Calculated properties

HSE06 run on rutile tin dioxide, substitutional Hg on the Sn site (Hg_Sn), minimum-energy configuration at every charge state (remark: the supercell may bias an open shell's anisotropy; not checked against measurements) finished: change in formation energy per unit tensile biaxial strain in the (001) plane for charge state -1 with the Fermi level at the valence band maximum = -71 meV/%, first derivative of the defect formation energy with respect to tensile strain, [100] uniaxial stress, q = -1, Fermi level pinned at the top of the valence band = -15 meV/%
PBEsol on r2SCAN geometries run on hexagonal titanium silicon carbide (Ti3SiC2) (space group P63/mmc, no. 194), substitutional Os on the Ti site (Os_Ti), lowest-energy inequivalent site (remark: not checked against measurements) finished: solution energy of Os relative to bulk Os and bulk Ti = 2.09 eV
r2SCAN+rVV10 run on polar Pca2₁ Hf0.5Zr0.5O2 with cation-site La and anion-site H fractions of 3.12% and 1.56% respectively, no applied stress, one quasirandom Zr16Hf15LaO63H supercell, single-domain homogeneous reversal by way of the T phase (P4_2/nmc) finished: transition-state volume per cation = 33.90 Å^3, calculated bandgap (at the transition state) = 4.67 eV
HSE06 on r2SCAN+rVV10 geometries run on a free-standing (011) film of 6 cation layers cut from polar orthorhombic (Pca21) HfO2, polar axis c, with 1 × (OH⁻ added on the positive face and H⁺ added on the negative face) per 37 Å² cell (remark: not checked against measurements; the bare film is only metastable; sensitive to the arrangement of H) finished: ionisation energy minus that of the adsorbate-free film (taken from the bulk valence band edge, mean of both sides) = 0.22 eV
LAK on r2SCAN geometries run on amorphous gallium zinc oxide with an atomic Ga:Zn ratio of 1:2, O atom (bonded to 1 Ga and 2 Zn; to 2 Ga and 2 Zn without the defect; 3.14 Å from the defect) at interstitial H (charge -1; as a hydroxyl; nearest metals Zn at 2.4 Å, Zn at 2.5 Å, Zn at 2.6 Å, Zn at 2.6 Å and Ga at 3.2 Å) (remark: such values missed their lab check; a learned potential made the glass; metals trap two of the electrons, and in HSE06 such forms are almost never as stable as charge +1; includes a lasting rearrangement of the glass) finished: ¹⁷O QCC (C_Q) = 4.37 MHz
optB88-vdW//rev-vdW-DF2 run on H2O adsorbed on Ru(0001) precovered with 6.9 Cl per nm², 1.02 nm² cell (remark: the same calculation in rev-vdW-DF2 missed its lab check on clean surfaces) finished: energy of adsorption (negative = exothermic) = -0.77 eV, shift in adsorption energy vs. the clean surface (positive if weaker) = -0.16 eV
HSE06 run on cubic magnesium oxide (MgO) (space group Fm-3m, no. 225), substitutional C on the O site (C_O), total magnetic moment 1 μB for q = +3 and 2 μB for q = +2, metastable configuration at q = +2 (remark: it has rearranged away from the named sites; one charge is never the lowest (negative U)) finished: ΔQ (+3/+2) = 2.80 amu^½ Å, largest single-atom relaxation between charge states +3 and +2 = 0.38 Å
r2SCAN with HSE06 band edges run on InAlP2 (space group P-4m2), Ir on In's site, with the pure elements as reservoirs (remark: not checked against measurements) finished: formation energy for E_F in the middle of the band gap = 1.92 eV, q minimizing the formation energy E_f(q) at E_F = E_g/2 above the VBM = 0.00 e
PBE0-D3(BJ)//ωB97X-D3(BJ) run on an intermediate of the gas-phase ligand exchange MoO2I2 + TiCl4 → MoO2ClI + TiCl3I, singlet, with both the old and the new bonds (remark: not checked against measurements) finished: enthalpy change from the free reactants at 298 K = 24.7 kJ/mol
r2SCAN+rVV10 run on clean (10-10)-oriented AlN surface, Co atom (in C12H10Co2O6; bonded to 5 C, and to Al of the surface) of reacted dicobalt hexacarbonyl tert-butylacetylene (rearranged), adsorbate coverage of 0.59 per nm² (remark: other products may be lower) finished: smallest bonded Co–C distance = 1.70 Å, longest Co–C bond length = 2.09 Å, distance from adsorbate Co to the bonded surface Al atom = 2.44 Å, height h above the top non-H atom of the adsorbate-free slab = 2.5 Å
HSE06 (relaxed in HSE06) run on interstitial Cl in amorphous In-Ga-Zn oxide (In:Ga:Zn = 2:1:1), Fermi level at the conduction band minimum, against ½Cl2 (remark: a learned potential made the glass; not checked against measurements) finished: site-to-site variation (standard deviation) of ΔH_f for the defect with charge -1 = 0.53 eV
rev-vdW-DF2 run on Ga_Ni defect 1.4 Å beneath the Al-terminated (100) surface of NiAl (remark: this method missed its lab check on pure metals; the clean slab may be magnetic; run without spin, though it may be magnetic; metastable, as the impurity lies over 1 eV lower away from the site) finished: substitutional formation energy E_f (μ_Ga from gaseous GaH3 minus 3/2 H2, μ_Ni from ferromagnetic solid Ni) = 0.30 eV
HSE06 run on Si2N2O (space group Cmc21), Al on Si's site next to P on Si's site, charge +1, spin 1/2, about C1 symmetry, nucleus: Al with 1 O at 1.74 Å and 3 N at 1.79 to 1.92 Å, part of the defect, 1.92 Å from the atom with the most spin (remark: the isotropic part lacks core polarization) finished: ²⁷Al isotropic hyperfine coupling constant = -22.8 MHz, axial part b of the aluminum-27 hyperfine interaction (A∥ = A_iso + 2b) = 0.68 MHz
HSE06 on r2SCAN geometries run on amorphous indium gallium oxide with an atomic In:Ga ratio of 1:5, O atom (bonded to 1 In and 3 Ga at 1.86 to 2.39 Å), defect-free quenched configuration #4 (remark: such values missed their lab check; a learned potential made the glass) finished: ¹⁷O QCC (C_Q) = 3.78 MHz
HSE06 ΔSCF on r2SCAN+rVV10 geometries run on pristine (101) facet of anatase TiO2, C atom (bonded to 2 H, C and Al, and to Ti of the surface) of intact adsorbed AlEt3, adsorbate coverage of 0.86 per nm² (remark: its lab check passed, but had no case like this; at best metastable, as a reacted form is lower) finished: C 1s binding energy (referenced to the vacuum level of the adsorbate-free surface, calibrated to one measured line) = 288.83 eV
ωB97M-V//ωB97X-D3(BJ) run on abstraction IrH(CO)4(g) + Cl(g) → Ir(CO)4(g) + HCl(g) finished: Eckart tunneling correction factor for the highest transition state at 100 °C = 1, Eckart tunneling correction factor for the highest transition state at 200 °C = 1, Eckart tunneling correction factor for the highest transition state at 300 °C = 1, Eckart tunneling correction factor for the highest transition state at 400 °C = 1